Calculated properties

[r2SCAN] InCdGaF6 (P312, No. 149), +3.6% biaxial strain in the (0001) plane, other dimensions held (remark: without LO-TO splitting): top zone-centre optical mode = 487 cm-1
[mBEEF] Zr2S (P-3m1): electronic DOS in a window of about ±0.2 eV centered on the Fermi energy = 0.353 states/eV per atom, mean Fermi velocity ⟨v_F⟩ = 3.998 10⁵ m/s